Computed values

We ran r²SCAN+rVV10 on a C atom (bonded to 3 H and Si; one of 3 alike) of intact adsorbed SiMe3Cl on bare β-Ga2O3(010) (coverage 0.73 per nm²) (remark: the surface is metastable, as it has a lower form; at best metastable, as a reacted form is lower) and found that its C-H bond distance is 1.09 Å, its C-Si bond distance is 1.85 Å and its height relative to the topmost heavy atom of the surface before adsorption is 4.7 Å.
We ran r²SCAN+rVV10 on a C atom (bonded to H, O and 2 C; C-O 1.44 Å, C-C 1.51 Å; one of 3 alike) of intact adsorbed Ti(OiPr)4 on pristine copper (111) substrate (0.67 nm⁻² coverage) and found that its C-H bond distance is 1.11 Å and its height relative to the topmost heavy atom of the surface before adsorption is 2.9 Å.
We ran r²SCAN+rVV10 on a C atom (in a molecule with no bond to the surface; bonded to 2 H and 2 C; one of 4 alike) of intact adsorbed HexSH on hydroxylated α-Al2O3(0001) surface with 15.3 bridging OH groups per nm² (0.73 nm⁻² coverage) and found that its C-H bond distance is 1.10 Å, its lower end of the C–C bond-length range is 1.52 Å, its maximum bond distance r_max(C–C) is 1.53 Å and its height relative to the topmost heavy atom of the surface before adsorption is 4.1 Å.
When a C atom (in CHO2; bonded to H and 2 O) of reacted HCOOH (split into CHO2 (on In) and H (on O)) on clean (111) facet of bixbyite-structured In2O3 (0.56 nm⁻² coverage) is calculated with r²SCAN+rVV10 (remark: other products may be lower), the C-H bond distance is 1.10 Å, the smallest bond length d(C–O) is 1.25 Å, the longest C–O bond length is 1.26 Å and the height relative to the topmost heavy atom of the surface before adsorption is 1.4 Å.